We ran r2SCAN meta-GGA on orthorhombic Ca3C3Cl2 (Cmcm, no. 63) and found that its electron band mass is 0.71 mₑ.